DFT results

1. SiC (F-43m, cubic), C primary knock-on atom (PKA), [0.17 -1 0.01] knock-on in a 184-atom cell at 0 K, 4-fold coordinated by Si, launched 48° from the vector to a bonded neighbour, initial line of flight passing 0.7 Å from the C atom 4.3 Å ahead: r²SCAN molecular dynamics (remark: not checked against measurements) displacement threshold T_d for residual damage of any type 19.7 eV, E_d (Frenkel defect, not necessarily of the primary knock-on atom) 19.7 eV
2. Si₃N₄, N primary knock-on atom (PKA), β-Si₃N₄ structure, PKA off the threefold axes with 3 Si neighbors, 182-atom supercell, 0 K, recoil direction ~3° from [10-10] and 74° from the direction to a bonded neighbor, impact parameter 0.2 Å with the N atom 4.2 Å ahead: r²SCAN molecular dynamics (remark: not checked against measurements) displacement threshold T_d for residual damage of any type 19.7 eV, E_d (Frenkel defect, not necessarily of the primary knock-on atom) 19.7 eV
3. AlN (aluminum nitride) (P6₃mc, hexagonal), N primary knock-on atom (PKA), wurtzite-type, 192-atom supercell at 0 K, recoil atom 4-fold coordinated by Al, moving toward one bonding partner ~3° off their bond axis, 3° from head-on with a bonding partner, polar angle 71° from c, Al atom 1.9 Å along the launch line and 0.1 Å off it: r²SCAN molecular dynamics (remark: not checked against measurements) displacement threshold T_d for residual damage of any type 37.4 eV, E_d (Frenkel defect, not necessarily of the primary knock-on atom) 37.4 eV
4. MgO (Fm-3m), recoiling O atom, bonded to 6 Mg, 184-atom cell at 0 K, kicked about 3° off [100], 3° from pointing at a bonded neighbour, on a line that passes 0.1 Å from the Mg atom 2.1 Å ahead: r²SCAN molecular dynamics (remark: this method missed its lab check in oxides) displacement threshold T_d for residual damage of any type 102.0 eV, E_d (Frenkel defect, not necessarily of the primary knock-on atom) 102.0 eV